| Compound | Symmetry | Method | Mean Bader effective charge QB of Ce [e] | Mean Bader effective charge QB of Th [e] | Mean Bader effective charge QB of O [e] |
|---|---|---|---|---|---|
| CeTh2O6 | P-3m1 | r2SCAN meta-GGA | 2.40 | 2.77 | -1.32 |